Relaxed structures from a DFT study of a neutral O atom on P's site in H-covered GaP(001)-2×2

They can include metastable forms and reference structures, such as a clean host or a free molecule. Learned potentials proposed many of the starting structures, and made any amorphous part.

A slab (Ga56H16OP63, net moment 1 μB), relaxed in r2SCAN+rVV10 with the first 28 atoms held:
136
Lattice="10.8736 0 0 0 10.8736 0 0 0 32.5" pbc="T T F"
H 0.59 0.59 6
H 6.027 0.59 6
H 2.128 2.128 6
H 7.565 2.128 6
H 4.846 4.846 6
H 10.283 4.846 6
H 0.59 6.027 6
H 6.027 6.027 6
H 2.128 7.565 6
H 7.565 7.565 6
H 4.846 10.283 6
H 10.283 10.283 6
P 1.359 1.359 6.929
P 6.796 1.359 6.929
P 4.078 4.078 6.929
P 9.514 4.078 6.929
P 1.359 6.796 6.929
P 6.796 6.796 6.929
P 4.078 9.514 6.929
P 9.514 9.514 6.929
Ga 2.718 0 8.288
Ga 8.155 0 8.288
Ga 0 2.718 8.288
Ga 5.437 2.718 8.288
Ga 2.718 5.437 8.288
Ga 8.155 5.437 8.288
Ga 0 8.155 8.288
Ga 5.437 8.155 8.288
P 4.07 1.391 9.645
P 9.504 1.394 9.647
P 1.391 4.072 9.645
P 6.831 4.067 9.646
P 4.071 6.827 9.65
P 9.508 6.828 9.645
P 1.393 9.506 9.646
P 6.826 9.508 9.645
Ga 0.026 0.029 10.977
Ga 5.462 0.026 10.984
Ga 2.775 2.777 11.026
Ga 8.211 2.777 11.04
Ga 0.029 5.467 10.984
Ga 5.469 5.459 10.983
Ga 2.776 8.212 11.037
Ga 8.211 8.213 11.026
P 1.392 1.398 12.34
P 6.838 6.829 12.345
P 6.827 1.39 12.353
P 4.129 4.119 12.379
P 9.568 4.131 12.387
P 1.392 6.833 12.356
P 4.125 9.566 12.39
P 9.56 9.566 12.374
Ga 8.19 0.042 13.725
Ga 2.742 0.056 13.724
Ga 5.472 2.74 13.732
Ga 0.052 2.753 13.725
Ga 2.761 5.479 13.719
Ga 8.203 5.496 13.732
Ga 0.038 8.201 13.724
Ga 5.488 8.182 13.719
P 4.103 1.387 15.105
P 9.559 1.396 15.078
P 1.417 4.111 15.081
P 6.834 4.122 15.061
P 4.121 6.835 15.077
P 9.568 6.852 15.105
P 6.845 9.538 15.081
P 1.376 9.58 15.081
Ga 8.195 2.766 16.404
Ga 0.086 5.488 16.442
Ga 5.485 5.467 16.438
Ga 2.746 8.215 16.397
Ga 5.464 10.866 16.442
Ga 0.024 0.054 16.481
Ga 2.75 2.757 16.471
Ga 8.203 8.21 16.471
P 6.822 1.399 17.733
P 9.558 4.134 17.738
P 4.133 4.115 17.813
P 6.842 6.824 17.808
P 1.459 6.865 17.806
P 4.091 9.498 17.811
P 1.389 1.414 17.851
P 9.543 9.567 17.855
Ga 5.502 2.725 19.134
Ga 8.23 5.456 19.135
Ga 2.77 0.015 19.171
Ga 8.108 0.069 19.154
Ga 0.016 2.847 19.154
Ga 2.915 5.601 19.178
Ga 5.357 8.04 19.177
Ga 0.07 8.185 19.171
O 4.37 6.587 20.068
P 4.131 1.389 20.509
P 9.447 1.509 20.494
P 6.833 4.123 20.466
P 1.377 4.297 20.482
P 9.567 6.826 20.509
P 1.421 9.536 20.529
P 6.66 9.58 20.482
Ga 5.331 5.625 21.475
Ga 10.864 0.092 21.698
Ga 2.7 2.819 21.691
Ga 8.138 8.257 21.691
Ga 5.413 0.063 22.013
Ga 8.125 2.832 21.987
Ga 0.019 5.543 22.013
Ga 2.696 8.261 22.087
P 4.026 4.287 22.887
P 6.669 6.931 22.887
P 1.328 1.478 22.985
P 9.479 9.629 22.985
P 6.761 1.476 23.407
P 9.481 4.196 23.408
P 1.294 6.929 23.488
P 4.027 9.662 23.488
Ga 5.183 2.956 24.463
Ga 2.892 5.514 24.541
Ga 8 5.773 24.463
Ga 5.443 8.065 24.541
Ga 8.327 0.061 24.552
Ga 2.613 0.364 24.591
Ga 0.022 2.629 24.552
Ga 10.593 8.343 24.592
P 1.952 3.597 25.644
P 6.122 4.835 25.625
P 7.359 9.004 25.644
P 0.676 10.281 25.695
P 3.55 2.066 25.934
P 8.891 7.407 25.934
P 9.978 0.978 25.979
P 4.561 6.396 25.966
H 6.481 4.476 26.945
H 1.633 3.949 26.976
H 7.007 9.323 26.976
H 0.997 9.96 27.035

A slab (Ga56H16OP63, net moment 1 μB), relaxed in r2SCAN+rVV10 with the first 28 atoms held:
136
Lattice="10.8736 0 0 0 10.8736 0 0 0 32.5" pbc="T T F"
H 0.59 0.59 6
H 6.027 0.59 6
H 2.128 2.128 6
H 7.565 2.128 6
H 4.846 4.846 6
H 10.283 4.846 6
H 0.59 6.027 6
H 6.027 6.027 6
H 2.128 7.565 6
H 7.565 7.565 6
H 4.846 10.283 6
H 10.283 10.283 6
P 1.359 1.359 6.929
P 6.796 1.359 6.929
P 4.078 4.078 6.929
P 9.514 4.078 6.929
P 1.359 6.796 6.929
P 6.796 6.796 6.929
P 4.078 9.514 6.929
P 9.514 9.514 6.929
Ga 2.718 0 8.288
Ga 8.155 0 8.288
Ga 0 2.718 8.288
Ga 5.437 2.718 8.288
Ga 2.718 5.437 8.288
Ga 8.155 5.437 8.288
Ga 0 8.155 8.288
Ga 5.437 8.155 8.288
P 4.074 1.386 9.646
P 9.505 1.396 9.645
P 1.386 4.074 9.646
P 6.836 4.066 9.646
P 4.066 6.835 9.647
P 9.508 6.825 9.645
P 1.396 9.505 9.645
P 6.825 9.508 9.645
Ga 0.03 0.03 10.97
Ga 5.463 0.019 10.994
Ga 2.777 2.777 11.019
Ga 8.222 2.778 11.046
Ga 0.019 5.463 10.994
Ga 5.463 5.462 10.966
Ga 2.778 8.221 11.046
Ga 8.209 8.209 11.023
P 1.398 1.398 12.333
P 6.825 6.825 12.332
P 6.832 1.392 12.352
P 4.128 4.128 12.362
P 9.565 4.128 12.418
P 1.392 6.832 12.352
P 4.128 9.565 12.418
P 9.565 9.565 12.359
Ga 8.201 0.036 13.711
Ga 2.746 0.083 13.739
Ga 0.083 2.746 13.74
Ga 5.478 2.759 13.711
Ga 2.759 5.478 13.711
Ga 8.153 5.491 13.74
Ga 0.036 8.201 13.711
Ga 5.49 8.153 13.739
P 9.57 1.39 15.066
P 4.107 1.461 15.106
P 1.462 4.107 15.105
P 6.78 4.126 15.106
P 4.125 6.78 15.106
P 9.536 6.852 15.066
P 6.852 9.536 15.064
P 1.39 9.57 15.064
Ga 5.478 0.041 16.37
Ga 8.195 2.761 16.377
Ga 0.043 5.477 16.37
Ga 2.759 8.196 16.377
Ga 0.059 0.057 16.452
Ga 8.179 8.181 16.458
Ga 2.884 2.885 16.571
Ga 5.353 5.353 16.567
P 6.796 1.439 17.704
P 9.556 4.12 17.711
P 1.44 6.796 17.704
P 4.12 9.557 17.711
P 1.444 1.444 17.812
O 4.12 4.12 17.769
P 6.792 6.793 17.812
P 9.557 9.557 17.817
Ga 5.385 2.845 18.975
Ga 2.852 5.392 18.976
Ga 2.8 0.014 19.112
Ga 8.14 0.104 19.107
Ga 0.008 2.794 19.113
Ga 8.229 5.443 19.112
Ga 0.098 8.134 19.107
Ga 5.438 8.224 19.113
P 4.177 1.394 20.418
P 6.841 4.062 20.402
P 1.397 4.175 20.403
P 4.06 6.844 20.417
P 1.459 9.497 20.449
P 6.779 9.614 20.449
P 9.494 1.462 20.463
P 9.617 6.777 20.464
Ga 0.042 0.034 21.646
Ga 5.483 5.475 21.65
Ga 8.196 8.204 21.647
Ga 2.754 2.762 21.651
Ga 5.487 0.06 21.94
Ga 8.157 2.771 21.94
Ga 0.08 5.467 21.939
Ga 2.75 8.178 21.941
P 1.398 1.398 22.932
P 4.119 4.119 22.941
P 6.839 6.839 22.932
P 9.556 9.556 22.939
P 6.832 1.405 23.396
P 9.555 4.119 23.365
P 1.405 6.832 23.396
P 4.119 9.556 23.367
Ga 2.693 0.253 24.506
Ga 0.1 2.542 24.505
Ga 5.257 2.828 24.522
Ga 2.981 5.41 24.522
Ga 8.137 5.696 24.505
Ga 5.544 7.985 24.506
Ga 10.698 8.261 24.515
Ga 8.413 10.851 24.515
P 2.028 3.483 25.628
P 6.21 4.755 25.629
P 7.47 8.923 25.628
P 0.767 10.188 25.628
P 10.072 0.886 25.935
P 3.596 1.911 25.936
P 4.642 6.326 25.936
P 9.039 7.352 25.935
H 1.688 3.81 26.961
H 6.551 4.426 26.962
H 7.132 9.255 26.961
H 1.105 9.857 26.961

A slab (Ga56H16OP63, net moment 1 μB), relaxed in r2SCAN+rVV10 with the first 28 atoms held:
136
Lattice="10.8736 0 0 0 10.8736 0 0 0 32.5" pbc="T T F"
H 0.59 0.59 6
H 6.027 0.59 6
H 2.128 2.128 6
H 7.565 2.128 6
H 4.846 4.846 6
H 10.283 4.846 6
H 0.59 6.027 6
H 6.027 6.027 6
H 2.128 7.565 6
H 7.565 7.565 6
H 4.846 10.283 6
H 10.283 10.283 6
P 1.359 1.359 6.929
P 6.796 1.359 6.929
P 4.078 4.078 6.929
P 9.514 4.078 6.929
P 1.359 6.796 6.929
P 6.796 6.796 6.929
P 4.078 9.514 6.929
P 9.514 9.514 6.929
Ga 2.718 0 8.288
Ga 8.155 0 8.288
Ga 0 2.718 8.288
Ga 5.437 2.718 8.288
Ga 2.718 5.437 8.288
Ga 8.155 5.437 8.288
Ga 0 8.155 8.288
Ga 5.437 8.155 8.288
P 4.074 1.388 9.645
P 9.507 1.394 9.647
P 1.384 4.074 9.649
P 6.834 4.065 9.645
P 4.065 6.837 9.649
P 9.506 6.825 9.643
P 1.396 9.506 9.643
P 6.827 9.506 9.646
Ga 0.034 0.028 10.972
Ga 5.466 0.024 10.99
Ga 2.778 2.778 11.019
Ga 8.216 2.774 11.042
Ga 0.011 5.461 10.995
Ga 5.462 5.461 10.966
Ga 2.779 8.229 11.046
Ga 8.212 8.206 11.025
P 1.401 1.397 12.333
P 1.388 6.836 12.342
P 6.825 6.821 12.332
P 6.839 1.384 12.357
P 4.133 4.123 12.364
P 9.546 4.127 12.417
P 4.129 9.584 12.416
P 9.568 9.561 12.361
Ga 8.21 0.028 13.723
Ga 0.064 2.738 13.722
Ga 5.486 2.751 13.715
Ga 2.754 5.482 13.694
Ga 0.038 8.198 13.714
Ga 5.497 8.173 13.721
Ga 2.757 0.101 13.755
Ga 8.135 5.48 13.755
P 9.578 1.383 15.076
P 4.124 1.477 15.138
P 1.431 4.111 15.062
P 6.764 4.109 15.137
P 4.119 6.813 15.062
P 9.532 6.842 15.062
P 6.859 9.526 15.073
P 1.399 9.574 15.061
Ga 5.497 0.032 16.394
Ga 8.202 2.742 16.401
Ga 0.038 5.468 16.363
Ga 2.767 8.201 16.371
Ga 0.086 0.057 16.463
Ga 2.866 2.951 16.539
Ga 5.288 5.376 16.53
Ga 8.179 8.153 16.468
O 3.834 4.41 17.484
P 6.882 1.352 17.735
P 9.589 4.087 17.72
P 1.428 6.807 17.684
P 4.151 9.524 17.721
P 1.502 1.44 17.82
P 6.796 6.735 17.82
P 9.6 9.512 17.818
Ga 2.845 5.398 18.901
Ga 8.212 0.03 19.134
Ga 5.556 2.666 19.133
Ga 0.044 2.754 19.124
Ga 8.256 5.391 19.127
Ga 0.122 8.107 19.122
Ga 5.477 8.187 19.124
Ga 2.85 10.859 19.128
P 1.473 4.122 20.383
P 4.111 6.767 20.397
P 4.249 1.277 20.499
P 9.556 1.406 20.485
P 6.952 3.987 20.478
P 9.662 6.721 20.472
P 1.511 9.449 20.457
P 6.834 9.551 20.471
Ga 2.822 2.706 21.655
Ga 5.538 5.404 21.653
Ga 8.247 8.14 21.67
Ga 0.104 10.853 21.668
Ga 0.151 5.408 21.934
Ga 2.808 8.106 21.936
Ga 8.256 2.709 21.998
Ga 5.548 10.832 22.001
P 1.462 1.347 22.948
P 6.887 6.772 22.949
P 4.18 4.056 22.956
P 9.612 9.497 22.955
P 6.904 1.333 23.424
P 9.653 4.061 23.399
P 1.47 6.766 23.403
P 4.173 9.457 23.401
Ga 2.757 0.184 24.513
Ga 0.178 2.478 24.541
Ga 5.325 2.757 24.532
Ga 3.046 5.342 24.54
Ga 8.203 5.629 24.512
Ga 5.604 7.903 24.542
Ga 10.761 8.196 24.521
Ga 8.478 10.783 24.546
P 6.281 4.677 25.643
P 0.835 10.12 25.64
P 2.107 3.41 25.656
P 7.534 8.851 25.651
P 3.672 1.835 25.949
P 9.105 7.282 25.945
P 10.143 0.816 25.962
P 4.71 6.241 25.967
H 1.777 3.738 26.992
H 6.626 4.34 26.972
H 7.204 9.178 26.987
H 1.181 9.783 26.969

A slab (Ga56H16OP63, net moment 1 μB), relaxed in r2SCAN+rVV10 with the first 28 atoms held:
136
Lattice="10.8736 0 0 0 10.8736 0 0 0 32.5" pbc="T T F"
H 0.59 0.59 6
H 6.027 0.59 6
H 2.128 2.128 6
H 7.565 2.128 6
H 4.846 4.846 6
H 10.283 4.846 6
H 0.59 6.027 6
H 6.027 6.027 6
H 2.128 7.565 6
H 7.565 7.565 6
H 4.846 10.283 6
H 10.283 10.283 6
P 1.359 1.359 6.929
P 6.796 1.359 6.929
P 4.078 4.078 6.929
P 9.514 4.078 6.929
P 1.359 6.796 6.929
P 6.796 6.796 6.929
P 4.078 9.514 6.929
P 9.514 9.514 6.929
Ga 2.718 0 8.288
Ga 8.155 0 8.288
Ga 0 2.718 8.288
Ga 5.437 2.718 8.288
Ga 2.718 5.437 8.288
Ga 8.155 5.437 8.288
Ga 0 8.155 8.288
Ga 5.437 8.155 8.288
P 4.067 1.392 9.647
P 9.509 1.392 9.647
P 1.39 4.07 9.645
P 6.829 4.073 9.647
P 4.069 6.832 9.646
P 9.507 6.826 9.645
P 1.395 9.506 9.646
P 6.829 9.504 9.647
Ga 0.037 0.03 10.981
Ga 5.466 0.03 10.979
Ga 2.767 2.773 11.033
Ga 8.211 2.774 11.031
Ga 0.025 5.462 10.983
Ga 5.467 5.473 10.981
Ga 2.779 8.216 11.036
Ga 8.21 8.203 11.033
P 6.83 1.393 12.348
P 1.393 6.83 12.345
P 1.393 1.393 12.365
P 4.128 4.129 12.367
P 9.56 4.123 12.387
P 6.83 6.83 12.365
P 4.133 9.57 12.387
P 9.565 9.564 12.366
Ga 8.198 0.039 13.712
Ga 2.778 0.057 13.741
Ga 0.023 2.743 13.74
Ga 5.475 2.761 13.712
Ga 2.758 5.479 13.71
Ga 8.18 5.46 13.741
Ga 0.042 8.195 13.71
Ga 5.494 8.215 13.741
P 4.156 1.416 15.111
P 9.514 1.389 15.11
P 1.411 4.102 15.062
P 6.827 4.076 15.11
P 4.131 6.831 15.064
P 9.538 6.848 15.064
P 1.394 9.567 15.062
P 6.852 9.594 15.11
Ga 0.036 0.037 16.44
Ga 2.765 2.764 16.446
Ga 0.02 5.456 16.374
Ga 5.476 5.471 16.44
Ga 2.781 8.219 16.38
Ga 8.199 8.204 16.446
Ga 5.603 0.167 16.511
Ga 8.073 2.635 16.515
O 6.836 1.397 17.737
P 9.516 4.079 17.709
P 1.399 6.837 17.698
P 4.161 9.598 17.709
P 1.399 1.4 17.806
P 4.16 4.08 17.807
P 6.836 6.837 17.806
P 9.516 9.598 17.807
Ga 8.043 0.202 18.973
Ga 5.631 2.601 18.974
Ga 2.8 0.005 19.107
Ga 0.001 2.797 19.107
Ga 8.239 5.443 19.107
Ga 2.74 5.504 19.095
Ga 0.061 8.171 19.095
Ga 5.435 8.232 19.107
P 4.225 1.341 20.415
P 9.448 1.462 20.415
P 6.895 4.015 20.4
P 1.351 4.176 20.442
P 1.45 9.499 20.442
P 6.78 9.66 20.399
P 9.615 6.785 20.457
P 4.059 6.891 20.457
Ga 0.013 0.038 21.607
Ga 2.788 2.764 21.608
Ga 5.482 5.442 21.605
Ga 8.192 8.234 21.606
Ga 5.49 0.033 21.953
Ga 8.185 2.769 21.953
Ga 0.056 5.472 21.957
Ga 2.745 8.204 21.958
P 1.4 1.401 22.884
P 4.125 4.114 22.925
P 6.837 6.838 22.881
P 9.55 9.562 22.925
P 6.837 1.401 23.39
P 9.556 4.12 23.377
P 1.4 6.838 23.393
P 4.119 9.556 23.378
Ga 2.684 0.26 24.481
Ga 0.117 2.542 24.481
Ga 5.262 2.823 24.508
Ga 2.982 5.411 24.502
Ga 8.129 5.708 24.479
Ga 5.546 7.968 24.479
Ga 10.693 8.265 24.502
Ga 8.413 10.853 24.508
P 2.034 3.484 25.608
P 6.21 4.757 25.607
P 7.465 8.919 25.607
P 0.767 10.191 25.609
P 10.081 0.892 25.915
P 3.594 1.91 25.915
P 4.641 6.323 25.917
P 9.033 7.352 25.917
H 1.69 3.813 26.94
H 6.565 4.436 26.937
H 7.109 9.24 26.937
H 1.112 9.862 26.941

A slab (Ga56H16OP63, net moment 1 μB), relaxed in r2SCAN+rVV10 with the first 28 atoms held:
136
Lattice="10.8736 0 0 0 10.8736 0 0 0 32.5" pbc="T T F"
H 0.59 0.59 6
H 6.027 0.59 6
H 2.128 2.128 6
H 7.565 2.128 6
H 4.846 4.846 6
H 10.283 4.846 6
H 0.59 6.027 6
H 6.027 6.027 6
H 2.128 7.565 6
H 7.565 7.565 6
H 4.846 10.283 6
H 10.283 10.283 6
P 1.359 1.359 6.929
P 6.796 1.359 6.929
P 4.078 4.078 6.929
P 9.514 4.078 6.929
P 1.359 6.796 6.929
P 6.796 6.796 6.929
P 4.078 9.514 6.929
P 9.514 9.514 6.929
Ga 2.718 0 8.288
Ga 8.155 0 8.288
Ga 0 2.718 8.288
Ga 5.437 2.718 8.288
Ga 2.718 5.437 8.288
Ga 8.155 5.437 8.288
Ga 0 8.155 8.288
Ga 5.437 8.155 8.288
P 4.068 1.393 9.645
P 9.511 1.392 9.649
P 1.388 4.072 9.646
P 6.828 4.071 9.645
P 4.068 6.833 9.647
P 9.507 6.825 9.643
P 1.396 9.506 9.643
P 6.829 9.502 9.649
Ga 0.044 0.031 10.982
Ga 5.467 0.03 10.979
Ga 2.771 2.777 11.03
Ga 8.209 2.773 11.032
Ga 0.022 5.464 10.986
Ga 5.463 5.469 10.978
Ga 2.776 8.219 11.038
Ga 8.209 8.196 11.034
P 6.826 1.397 12.349
P 1.39 6.833 12.347
P 1.41 1.394 12.364
P 4.12 4.136 12.37
P 9.557 4.124 12.387
P 6.829 6.813 12.364
P 4.133 9.573 12.387
P 9.569 9.56 12.356
Ga 8.204 0.034 13.697
Ga 0.041 2.75 13.724
Ga 5.468 2.769 13.714
Ga 2.751 5.487 13.719
Ga 0.04 8.197 13.713
Ga 5.487 8.197 13.725
Ga 2.794 0.067 13.756
Ga 8.171 5.444 13.756
P 4.17 1.433 15.139
P 9.544 1.383 15.07
P 1.403 4.109 15.069
P 6.809 4.062 15.138
P 4.124 6.839 15.072
P 9.53 6.846 15.061
P 1.397 9.576 15.059
P 6.858 9.564 15.07
Ga 0.039 0.045 16.435
Ga 10.869 5.454 16.382
Ga 2.782 8.244 16.389
Ga 8.191 8.201 16.441
Ga 5.664 0.153 16.477
Ga 8.087 2.575 16.48
Ga 2.758 2.785 16.468
Ga 5.455 5.478 16.463
O 7.104 1.136 17.44
P 9.465 4.077 17.714
P 1.357 6.879 17.696
P 4.163 9.648 17.714
P 1.374 1.426 17.813
P 4.08 4.159 17.84
P 6.81 6.862 17.813
P 9.518 9.595 17.792
Ga 8.04 0.203 18.911
Ga 2.781 0.046 19.119
Ga 5.497 2.73 19.083
Ga 10.844 2.826 19.116
Ga 8.197 5.462 19.118
Ga 2.673 5.571 19.114
Ga 0.032 8.199 19.108
Ga 5.405 8.262 19.116
P 9.385 1.501 20.396
P 1.411 9.546 20.449
P 6.738 9.724 20.381
P 4.135 1.398 20.478
P 6.836 4.102 20.459
P 1.294 4.226 20.458
P 9.566 6.824 20.464
P 4.008 6.947 20.472
Ga 10.829 0.086 21.602
Ga 8.143 8.292 21.602
Ga 2.705 2.819 21.656
Ga 5.427 5.523 21.652
Ga 5.443 0.087 21.96
Ga 8.13 2.814 21.96
Ga -0.001 5.519 21.975
Ga 2.698 8.259 21.975
P 1.312 1.453 22.91
P 4.067 4.172 22.947
P 6.784 6.925 22.907
P 9.502 9.609 22.931
P 6.788 1.448 23.404
P 9.498 4.167 23.393
P 1.35 6.887 23.406
P 4.071 9.612 23.393
Ga 8.364 0.025 24.519
Ga 2.623 0.314 24.488
Ga 0.046 2.592 24.516
Ga 5.209 2.874 24.521
Ga 2.926 5.464 24.526
Ga 8.073 5.765 24.485
Ga 5.492 8.036 24.514
Ga 10.642 8.314 24.513
P 1.975 3.534 25.628
P 6.158 4.812 25.617
P 7.42 8.974 25.634
P 0.713 10.239 25.625
P 10.02 0.932 25.944
P 3.536 1.959 25.924
P 4.59 6.376 25.939
P 8.985 7.401 25.932
H 6.524 4.494 26.945
H 1.638 3.858 26.963
H 7.089 9.307 26.968
H 1.062 9.905 26.955

A slab (Ga56H16OP63, net moment 1 μB), relaxed in r2SCAN+rVV10 with the first 28 atoms held:
136
Lattice="10.8736 0 0 0 10.8736 0 0 0 32.5" pbc="T T F"
H 0.59 0.59 6
H 6.027 0.59 6
H 2.128 2.128 6
H 7.565 2.128 6
H 4.846 4.846 6
H 10.283 4.846 6
H 0.59 6.027 6
H 6.027 6.027 6
H 2.128 7.565 6
H 7.565 7.565 6
H 4.846 10.283 6
H 10.283 10.283 6
P 1.359 1.359 6.929
P 6.796 1.359 6.929
P 4.078 4.078 6.929
P 9.514 4.078 6.929
P 1.359 6.796 6.929
P 6.796 6.796 6.929
P 4.078 9.514 6.929
P 9.514 9.514 6.929
Ga 2.718 0 8.288
Ga 8.155 0 8.288
Ga 0 2.718 8.288
Ga 5.437 2.718 8.288
Ga 2.718 5.437 8.288
Ga 8.155 5.437 8.288
Ga 0 8.155 8.288
Ga 5.437 8.155 8.288
P 4.073 1.393 9.643
P 9.504 1.395 9.64
P 6.83 4.068 9.639
P 4.067 6.832 9.641
P 9.505 6.825 9.643
P 1.393 9.505 9.638
P 1.392 4.072 9.662
P 6.826 9.508 9.662
Ga 0.028 0.027 10.96
Ga 5.467 0.053 10.998
Ga 2.803 2.78 11.041
Ga 8.213 2.775 11.029
Ga 0.003 5.462 10.999
Ga 5.462 5.466 10.963
Ga 2.773 8.216 11.028
Ga 8.207 8.185 11.04
P 1.394 1.398 12.317
P 1.388 6.829 12.34
P 6.83 1.44 12.38
P 4.177 4.13 12.398
P 9.518 4.129 12.414
P 6.827 6.781 12.363
P 4.128 9.57 12.374
P 9.56 9.563 12.352
Ga 8.197 0.046 13.691
Ga 2.762 0.078 13.695
Ga 0.047 2.746 13.69
Ga 2.763 5.479 13.691
Ga 0.017 8.181 13.696
Ga 5.488 8.18 13.691
Ga 5.603 2.882 13.821
Ga 8.06 5.367 13.82
P 9.517 1.438 15.04
P 4.142 1.462 15.041
P 1.411 4.107 15.039
O 6.837 4.117 15.031
P 4.164 6.792 15.04
P 9.494 6.815 15.041
P 6.848 9.545 15.04
P 1.385 9.571 15.037
Ga 8.063 2.893 16.218
Ga 5.595 5.362 16.294
Ga 0.03 5.481 16.35
Ga 2.772 8.187 16.349
Ga 5.47 0.047 16.35
Ga 0.017 0.063 16.414
Ga 2.762 2.766 16.428
Ga 8.195 8.2 16.429
P 6.827 1.457 17.635
P 9.496 4.128 17.637
P 4.162 4.125 17.744
P 1.395 6.842 17.679
P 6.832 6.797 17.742
P 4.113 9.56 17.684
P 1.39 1.407 17.781
P 9.55 9.567 17.786
Ga 2.789 0.012 19.088
Ga 8.155 0.12 19.054
Ga 5.505 2.725 19.087
Ga 10.837 2.8 19.053
Ga 2.748 5.524 19.057
Ga 8.23 5.453 19.087
Ga 0.073 8.165 19.088
Ga 5.434 8.208 19.059
P 4.168 1.35 20.446
P 9.485 1.472 20.444
P 6.887 4.07 20.437
P 1.334 4.182 20.395
P 9.607 6.788 20.446
P 4.057 6.899 20.444
P 1.449 9.507 20.44
P 6.774 9.623 20.396
Ga 0.034 0.048 21.632
Ga 2.736 2.775 21.618
Ga 5.476 5.48 21.635
Ga 8.182 8.22 21.619
Ga 5.483 0.03 21.939
Ga 0.053 5.473 21.939
Ga 8.178 2.779 21.955
Ga 2.746 8.211 21.951
P 1.39 1.413 22.921
P 4.102 4.126 22.917
P 6.83 6.854 22.916
P 9.544 9.567 22.921
P 6.828 1.403 23.381
P 9.554 4.129 23.381
P 1.394 6.842 23.382
P 4.114 9.563 23.383
Ga 2.686 0.269 24.498
Ga 0.1 2.55 24.506
Ga 5.247 2.831 24.494
Ga 2.97 5.418 24.504
Ga 8.126 5.709 24.494
Ga 5.539 7.986 24.504
Ga 10.687 8.27 24.498
Ga 8.406 10.857 24.506
P 2.026 3.493 25.622
P 6.199 4.757 25.606
P 7.464 8.93 25.622
P 0.761 10.196 25.614
P 10.066 0.89 25.928
P 3.595 1.924 25.926
P 4.632 6.325 25.924
P 9.033 7.361 25.926
H 6.538 4.418 26.937
H 1.098 9.858 26.945
H 1.693 3.826 26.955
H 7.13 9.263 26.955

A slab (Ga56H16OP63, net moment 1 μB), relaxed in r2SCAN+rVV10 with the first 28 atoms held:
136
Lattice="10.8736 0 0 0 10.8736 0 0 0 32.5" pbc="T T F"
H 0.59 0.59 6
H 6.027 0.59 6
H 2.128 2.128 6
H 7.565 2.128 6
H 4.846 4.846 6
H 10.283 4.846 6
H 0.59 6.027 6
H 6.027 6.027 6
H 2.128 7.565 6
H 7.565 7.565 6
H 4.846 10.283 6
H 10.283 10.283 6
P 1.359 1.359 6.929
P 6.796 1.359 6.929
P 4.078 4.078 6.929
P 9.514 4.078 6.929
P 1.359 6.796 6.929
P 6.796 6.796 6.929
P 4.078 9.514 6.929
P 9.514 9.514 6.929
Ga 2.718 0 8.288
Ga 8.155 0 8.288
Ga 0 2.718 8.288
Ga 5.437 2.718 8.288
Ga 2.718 5.437 8.288
Ga 8.155 5.437 8.288
Ga 0 8.155 8.288
Ga 5.437 8.155 8.288
P 4.073 1.395 9.644
P 9.507 1.391 9.633
P 6.825 4.073 9.64
P 4.058 6.84 9.644
P 9.504 6.825 9.643
P 1.391 9.507 9.639
P 1.405 4.07 9.662
P 6.829 9.494 9.661
Ga 0.027 0.027 10.965
Ga 5.459 0.032 10.982
Ga 8.217 2.771 11.013
Ga 0.023 5.47 10.983
Ga 5.452 5.475 10.964
Ga 2.765 8.223 11.04
Ga 2.818 2.789 11.055
Ga 8.198 8.169 11.055
P 1.398 1.405 12.316
P 6.837 1.405 12.335
P 4.188 4.149 12.425
P 9.553 4.121 12.37
P 1.381 6.836 12.351
P 6.808 6.769 12.391
P 4.122 9.577 12.385
P 9.552 9.559 12.351
Ga 8.189 0.042 13.688
Ga 2.764 0.103 13.709
Ga 0.052 2.753 13.688
Ga 2.757 5.499 13.72
Ga 5.467 8.186 13.72
Ga 10.863 8.179 13.709
Ga 5.661 2.861 13.772
Ga 8.079 5.303 13.776
O 7.115 3.835 14.703
P 9.523 1.431 15.026
P 4.142 1.519 15.049
P 9.434 6.813 15.05
P 1.343 9.612 15.04
P 1.38 4.137 15.051
P 4.088 6.867 15.08
P 6.817 9.575 15.051
Ga 8.064 2.893 16.156
Ga 5.435 0.082 16.365
Ga 10.863 0.089 16.43
Ga 2.737 2.817 16.445
Ga 5.447 5.511 16.448
Ga 10.869 5.516 16.365
Ga 8.144 8.224 16.446
Ga 2.707 8.253 16.375
P 6.777 1.531 17.621
P 9.422 4.178 17.624
P 1.334 6.896 17.702
P 4.058 9.621 17.707
P 1.343 1.461 17.79
P 4.054 4.194 17.824
P 6.764 6.906 17.823
P 9.496 9.613 17.795
Ga 2.735 0.075 19.11
Ga 8.1 0.187 19.054
Ga 5.449 2.789 19.098
Ga 10.77 2.855 19.053
Ga 8.165 5.509 19.098
Ga 2.651 5.585 19.119
Ga 0.01 8.22 19.11
Ga 5.372 8.305 19.121
P 1.238 4.237 20.431
P 6.719 9.719 20.433
P 4.113 1.415 20.466
P 9.427 1.529 20.456
P 6.828 4.127 20.455
P 9.542 6.843 20.466
P 3.99 6.965 20.476
P 1.391 9.565 20.457
Ga 10.849 0.107 21.648
Ga 2.67 2.837 21.633
Ga 8.119 8.287 21.634
Ga 5.415 5.541 21.654
Ga 5.423 0.11 21.973
Ga 8.119 2.838 21.972
Ga 10.847 5.533 21.973
Ga 2.681 8.275 21.98
P 1.328 1.472 22.94
P 4.036 4.189 22.934
P 6.767 6.92 22.933
P 9.483 9.628 22.941
P 6.768 1.475 23.411
P 9.482 4.188 23.411
P 1.326 6.904 23.405
P 4.052 9.631 23.405
Ga 8.345 0.046 24.526
Ga 2.623 0.333 24.521
Ga 0.037 2.611 24.526
Ga 5.182 2.899 24.517
Ga 2.904 5.482 24.522
Ga 8.057 5.774 24.517
Ga 5.474 8.051 24.522
Ga 10.623 8.333 24.522
P 1.962 3.557 25.641
P 6.128 4.828 25.629
P 7.399 8.994 25.641
P 0.699 10.257 25.637
P 10.005 0.952 25.95
P 3.531 1.989 25.948
P 4.562 6.395 25.943
P 8.967 7.425 25.948
H 1.627 3.892 26.974
H 6.468 4.488 26.959
H 7.064 9.329 26.974
H 1.036 9.92 26.969
